First-principles data

With r2SCAN, we obtain for a neutral Ni vacancy (6-fold site) in La2Ni3Ga2 in P21/m (28-atom cell, from the pure elements) a defect formation enthalpy ΔHf of 1.0 eV.
Calculations on orthorhombic CaSnZn(001) surface in Pnma (4.0-Å-thick slab) with HSEsol yield a calculated band gap of 0.8 eV.
Calculations on Ta incorporated on the Hf sublattice in hexagonal ordered Hf0.5Zr0.5N in P-6m2 (with 8.33% tantalum) with MVS yield a DOS within ~0.4 eV of EF of 0.253 states/eV per atom.
With MACE-MPA-0 (machine-learned potential), we obtain for Pt incorporated on the Ir sublattice in tetragonal Ca2InIrN in P4/mmm (site fraction 1/6) a substitution energy of -0.2 eV.
Calculations on a neutral missing Si atom (site 3 of 3) in trigonal C5Si3TiW in P3m1 (40-atom host supercell) with PBEsol yield a DOS within ~0.4 eV of EF of 0.290 states/eV per atom.
Calculations on trigonal Co5Fe6Ni(10-10) surface in P-3m1 (10.3-Å-thick slab) with PBEsol yield a workfunction of 4.4 eV.
With PBEsol, we obtain for Mg substituting for Zn (4-fold site) in ThZn4 in I4/mmm (1 in 20) a DOS within ~0.4 eV of EF of 0.580 states/eV per atom.
Calculations on the (100) surface of Al4PAs2Sb in I-42m (11.5 Å film) with PBEsol yield a conduction band minimum below the vacuum level of 4.7 eV.